Computed values

BaMn3As3 in P63/m, no. 176, (0001)-oriented surface, t_film = 8.2 Å; DFT (PBEsol); work function Φ: 4.04 eV
YbAu2 in I4/mmm, (110) surface, 10.3 Å film; r2SCAN+D4; work function Φ: 3.42 eV
SnSiGe2 in Imm2, (010) surface, 13.6 Å film, hydrogen-capped; DFT (PBEsol) (remark: doubtful); work function Φ: 4.12 eV
SnAs, slab model of the (10-10) surface, thickness ~10 Å, Sb replacing the outermost As atoms; DFT (PBEsol); work function Φ: 4.50 eV